r2SCAN+rVV10 on r2SCAN geometries predicts that an Ag atom dissolved interstitially in amorphous AlN (q = -1, midgap Fermi level, mean over the most stable site in each supercell) (remark: not checked against measurements; a learned potential made the glass) has a formation energy in the Ag-rich limit (bulk Ag reference) of 2.73 eV and an E_sol vs. isolated Ag atom of -0.44 eV.
r2SCAN on r2SCAN+rVV10 geometries predicts that one triplet O2 molecule in a-TiO2 (lowest-energy interstitial site of one cell, centre 2.49 Å from the nearest pristine host atom, shortest nonbonded contact O···O 2.69 Å) (remark: not checked against measurements; a learned potential made the glass; the search can miss sites where the gas takes an electron or reacts) has a solution energy (relative to the free gas, negative if bound) of 0.38 eV.
RPBE on r2SCAN geometries predicts that sodium in an interstitial position in CW2 [P-31m] (remark: not checked against measurements) has a Na defect formation energy (reference: elemental bulk Na) of 6.58 eV.
optB86b-vdW on r2SCAN geometries gives an iridium substitutional on silicon in RuSi [Pm-3m] (chemical potentials bounded by the elemental phases or spontaneous vacancy formation, competing compounds not considered) (remark: not checked against measurements) a heat of solution of bulk iridium at the Ru-rich limit of 2.24 eV and a heat of solution of bulk iridium at the Si-rich limit of 2.84 eV.
r2SCAN+rVV10 on rescaled r2SCAN geometries gives one Cl atom captured by the Ni monovacancy in Al3Ni2 [P-3m1] (Cl neighboring 4 Al, incl. Ni vacancy formation, μ_Cl from Cl2(g), μ_Ni from pure Ni) (remark: not checked against measurements) an energy of solution ΔE_sol (ZPE not included) of 2.48 eV and a heat of solution with the ZPE correction calculated in r2SCAN of 2.51 eV.
r2SCAN predicts that an B atom dissolved interstitially in amorphous W50Si20N30 (initially placed in the largest voids and relaxed, averaged over sites) (remark: not checked against measurements; a learned potential made the glass; the glass settled further at some sites) has a formation energy in the B-rich limit (bulk B reference) of 0.09 eV.
r2SCAN gives one H atom captured by the Mo monovacancy in MoSi2 [I4/mmm] (H neighboring 1 Si, incl. Mo vacancy formation, μ_H from H2(g), μ_Mo from pure Mo) (remark: not checked against measurements; vacancy energies converge slowly with the cell's size in this crystal) an energy of solution ΔE_sol (ZPE not included) of 4.57 eV and an E_sol (with ZPE) of 4.61 eV.
r2SCAN predicts that one Ar atom captured by the Ti monovacancy in CTi [Fm-3m] (V_Ti-trapped Ar, 5 Ti/9 C coordination, host C relaxed away from lattice sites, V_Ti formation counted, referenced to Ar(g) and pure Ti) (remark: not checked against measurements) has an energy of solution ΔE_sol (ZPE not included) of 11.23 eV and an E_sol (with ZPE) of 11.28 eV.
RPBE on rescaled r2SCAN geometries predicts that iodine in an interstitial position in NTa [P-6m2] (minimum-energy I_N kick-out configuration, I adjacent to 4 N and 6 Ta, N host atoms displaced from lattice sites, I from I2 gas) (remark: not checked against measurements; the small cell strains the interstitial, raising its energy) has an energy of solution ΔE_sol (ZPE not included) of 15.40 eV and a heat of solution with the ZPE correction calculated in r2SCAN of 15.45 eV.
r2SCAN predicts that one S atom captured by the Ti monovacancy in Si2Ti [Cmcm] (S neighboring 8 Si, incl. Ti vacancy formation, μ_S from S2(g), μ_Ti from pure Ti) (remark: not checked against measurements) has an energy of solution ΔE_sol (ZPE not included) of 4.15 eV and an E_sol (with ZPE) of 4.18 eV.
r2SCAN gives one Cl atom captured by the W monovacancy in NW [Pm-3m] (Cl in a W vacancy surrounded by 3 W and 7 N, N host atoms displaced from ideal sites, vacancy creation included, Cl supplied by HCl decomposition to H2, removed W to pure W) (remark: not checked against measurements) an energy of solution ΔE_sol (ZPE not included) of 4.02 eV and an E_sol (with ZPE) of 4.03 eV.
DD-PBE0 on r2SCAN geometries gives an extra Rh atom in amorphous Al3O3N (charge +3, Fermi level at mid-gap, mean over cells' lowest sites) (remark: not checked against measurements; a learned potential made the glass; the glass settled further in some cells; an electronic state is unsure) an E_sol vs. isolated Rh atom of -0.08 eV.